Computed values

hexagonal YIr3B2 (yttrium iridium boride) [#191] was studied in LDA, where its bulk elastic modulus equals 280 GPa. Within r2SCAN+rVV10, LiGe3SbTe5 [R3m] is found to have a volume of 27 Å³/atom. orthorhombic TlCa2Cl5 (thallium calcium chloride) [#63] was studied in r2SCAN+rVV10, where its magnetic moment equals 0.0 μ_B/atom. Within RPBE, the (112) facet of tetragonal CaIr2Ga2 intermetallic [#129] is found to have a RPBE-calculated adsorption energy E_ads for CO of -1.951 eV. The (30-31) facet of hexagonal MgNi6Si4 (magnesium nickel silicide) [#187] (NSP calculation) was studied in r²SCAN, where its surface energy equals 1.6 J/m^2. Within r²SCAN, monoclinic CaLaCoNbO6 [#7] is found to have a crystallographic density Dx of 5.75 g cm⁻³, a signed distance to the hull of all other phases (positive above) of 12 meV/atom and an atomization energy per atom of 6.36 eV/atom. Experiment gives Li2O2 (P63/mmc) a density of 2.31 g/cm³ (hexagonal, 298 K). hexagonal Li2O2 [P63/mmc] was studied in r²SCAN, where its crystallographic density Dx equals 2.39 g cm⁻³, its signed distance to the hull of all other phases (positive above) equals -34 meV/atom and its atomization energy per atom equals 3.74 eV/atom. The (110) surface of HfNi4Pd [F-43m] (no spin) was studied in GGA-PBEsol, where its surface energy equals 2.6 J/m^2. The (10-11) facet of rhombohedral Pd3Te8 (palladium telluride) [#148] (sites: 1) was studied in RPA, on RPBE's structures, where its ΔE_H* (RPA) equals 0.41 eV. theta-copper dialuminide [#140] was studied in GGA-PBEsol, where its magnetic moment equals 0.0 μ_B/atom. Within r²SCAN, the (001) facet of orthorhombic GdTa3O9 (gadolinium tantalum oxide) [#62] is found to have a surface energy of 1.1 J/m^2. The (10-12) facet of hexagonal Rh2Zn3Sn2 intermetallic [#194] was studied in r²SCAN, where its electron work function equals 4.3 eV. The (100) facet of tetragonal MgIrIn4 intermetallic [#140] was studied in r²SCAN (remark: on (100), next to Ir), where its activation barrier Ea for CH4(ads) dissociation calculated with the r2SCAN functional equals 1.56 eV, its activation barrier Ea for dissociative adsorption of CH4(g) calculated with the r2SCAN functional equals 1.455 eV and its energy of the CH4 dissociation transition state with the r2SCAN functional equals 1.45 eV. pyrochlore yttrium ruthenate(210) was studied in r²SCAN (remark: may be polar), where its surface energy equals 1.8 J/m^2. Within r2SCAN+rVV10, tetragonal Hf5Pt intermetallic [#123] is found to have a crystallographic density Dx of 14.57 g cm⁻³, a signed distance to the hull of all other phases (positive above) of 76 meV/atom, an atomization energy per atom of 6.93 eV/atom and a total density of states (TDOS) at EF of 1.04 per eV per atom. tetragonal HfMoN (hafnium molybdenum nitride) [#129] (temperature: 1600) was studied in PET-MAD, by classical dynamics, where its mean linear thermal expansion coefficient from 300 to 1600 K by molecular dynamics with a universal interatomic potential equals 6.9 ppm/K.